According to PBEsol on r2SCAN geometries, Zr_i in amorphous Ti₄₂Si₈N₅₀ (relaxed from the largest voids, site-averaged) (remark: not checked against measurements; a learned potential made the glass) has a solution energy (against bulk Zr) of -2.07 eV.

According to r²SCAN, the Os interstitial in niobium disilicide (space group P6₂22) (remark: not checked against measurements) has a solution energy (against bulk Os) of 3.04 eV.